With r²SCAN, we obtain for Zr5Zn4Si4 (I4/m) a mean net atomic charge of Zr from Bader analysis of 1.25 e, a mean net atomic charge of Zn from Bader analysis of -0.13 e and a mean net atomic charge of Si from Bader analysis of -1.43 e.
Calculations on Zr2NiCu (Pm) with r²SCAN yield a mean net atomic charge of Zr from Bader analysis of 1.40 e, a mean net atomic charge of Ni from Bader analysis of -1.46 e and a mean net atomic charge of Cu from Bader analysis of -1.34 e.